1. second intermediate in the aqueous cleavage of the Si-N bond of Si(NH2)F2-NHSiH3 (a cluster model of silicon nitride) by HF with HCl, 3 further explicit waters, etchant at 1 mol/L, its parts already together, associative path; at this point: adduct: ωB97M-V/SMD//B3LYP-D4 bond order (Wiberg) of the Si–N linkage to the departing fragment 0.58, IAO-derived charge of the silicon center 2.01 e, intrinsic atomic orbital (IAO) charge of the departing nitrogen -0.99 e
2. the second transition state in the aqueous cleavage of the Si-N bond of SiF2-NH in the ring SiF2NH(SiH2NH)3 (a cluster model of silicon nitride) by HF2⁻, 3 further explicit waters, etchant at 1 mol/L, associative path; at this point: 2 H transfers: ωB97M-V/SMD//B3LYP-D4 bond order (Wiberg) of the Si–N linkage to the departing fragment 0.78, IAO-derived charge of the silicon center 1.92 e, intrinsic atomic orbital (IAO) charge of the departing nitrogen -1.19 e
3. second transition state in the aqueous cleavage of the Si-N bond of Si(OSiH3)(NH2)2-NHSiH3 (a cluster model of silicon oxynitride) by HF with HCl, 3 further explicit waters, etchant at 1 mol/L, its parts already together, associative path; at this point: Si-O forms: ωB97M-V/SMD//B3LYP-D4 bond order (Wiberg) of the Si–N linkage to the departing fragment 0.73, IAO-derived charge of the silicon center 1.84 e, intrinsic atomic orbital (IAO) charge of the departing nitrogen -1.20 e, WBI of the forming Si–O bond 0.09